Calculated properties

Compound; Symmetry; Theory; Remark; ΔHf [eV atom⁻¹]
AuAs; No. 11; PET-OMat-S (machine-learned potential); -; 0.12
Cu5Cd2O7; No. 160; HSE06; doubtful: it includes the strain energy of another functional's geometry; -0.30
CuMgF4; No. 14; r2SCAN; -; -2.82
PtRuMoTi; No. 47; HSE06; doubtful: it includes the strain energy of another functional's geometry; -0.44